{"compound": "Mg2Pd3", "space_group": "C2/m", "method": "DFT (r2SCAN)", "elastic shear modulus [GPa]": 44.4, "Young's modulus (Y) [GPa]": 118, "Poisson's ratio": 0.33, "density ρ [g/cm³]": 7.92, "inverse volume compressibility [GPa]": 119, "universal anisotropy": 2.0}
{"compound": "ScVGe", "space_group": "I4/mmm", "method": "DFT (r2SCAN)", "mean Sc Bader volume [Å^3]": 11.8, "mean V Bader volume [Å^3]": 14.1, "mean Ge Bader volume [Å^3]": 27.3}
{"compound": "CaSmCuO3Cl", "space_group": "P4/nmm", "method": "r²SCAN+U", "largest sphere-integrated spin magnetic moment (4f moments omitted) [μB]": 0.58}
{"compound": "C14H14BrN", "space_group": "P-1", "method": "r²SCAN+rVV10 shifted to the HSE06 gap", "RI at 589 nm (52° from the c axis)": 1.73, "RI at 589 nm (vibration direction 44° from b)": 1.79, "refractive index n at 42° from [100] (λ = 589 nm)": 1.93}
{"compound": "Mn2(HPO3)F2", "space_group": "Pnma", "method": "r²SCAN+U", "K/G": 1.95, "longitudinal acoustic velocity [km/s]": 5.55, "transverse sound velocity [km/s]": 3.07, "vm [km/s]": 3.42, "Debye temperature θD [K]": 445, "theoretical minimum κL [W m-1 K-1]": 1.2}
{"compound": "FeNi12Pt3", "space_group": "P4/mmm", "method": "DFT (r2SCAN)", "absolute value of the spin moment μS at the Fe site (SOC included) [μB]": 3.17, "absolute value of the spin moment μS at the Ni site (SOC included) [μB]": 0.90, "absolute value of the spin moment μS at the Pt site (SOC included) [μB]": 0.35, "total ms (with SOC) [μB per formula unit]": 14.08}
{"compound": "K3TmSb2O6", "space_group": "P-3m1", "method": "DFT (r2SCAN)", "electron occupation of the 3p subshell per potassium atom": 6.0, "occupied K 3p band center relative to the valence band maximum [eV]": -12.37, "electron occupation of the 5d subshell per thulium atom": 1.3, "occupied Tm 5d band center relative to the valence band maximum [eV]": -2.71, "electron occupation of the 5s subshell per antimony atom": 1.3, "occupied Sb 5s band center relative to the valence band maximum [eV]": -6.40}
{"compound": "Ta2Ni2Zn", "space_group": "P4/mbm", "method": "DFT (r2SCAN)", "elastic shear modulus [GPa]": 81.2, "Young's modulus (Y) [GPa]": 216, "Poisson's ratio": 0.33, "density ρ [g/cm³]": 12.7, "inverse volume compressibility [GPa]": 209, "universal anisotropy": 0.86}